Simulation summary

DFT-PBE predicts that cubic BaTiO3 (Pm-3m) (-1% uniaxial strain along [001]) has an energy relative to the unstrained cell of 1.005 meV/atom and a uniaxial stress, positive in tension of -2.376 GPa.
PET-OMat-S (machine-learned potential) gives Cd3MgCu2O6 (P31m) a bulk modulus of 97 GPa.